First-principles data

RbNiBr3 (P63/mmc) by r2SCAN+U+rVV10 -> Rb-site V$_{zz}$ 1.95 ×10²¹ V/m², rubidium electric field gradient (EFG) asymmetry parameter 0.00, magnitude of C$_Q$(Rb) 6.29 MHz, highest zero-field quadrupole resonance frequency of the Rb nuclei 3.14 MHz, Ni-site V$_{zz}$ 0.29 ×10²¹ V/m², nickel electric field gradient (EFG) asymmetry parameter 0.06
Nb2W3Mo (Imma) by DFT-r2SCAN -> unscreened Drude plasma frequency ħω_p 7.32 eV, minimum unscreened plasma energy over polarizations 7.15 eV, lowest plasmon energy ħω_pl 14.86 eV, plasmonic FOM (−Re ε/Im ε) at 633 nm 0.19, percentage of solar radiation absorbed by an opaque slab 34 %, visible light transmission (VLT) through a 10 nm film 19 %
LaIr6Ge3Si (P-6m2) by DFT-r2SCAN -> bulk modulus K 233 GPa
SrNb$_2$S$_4$ (Pbcm, no. 57) by DFT-r2SCAN -> V/N 21 Å³ per atom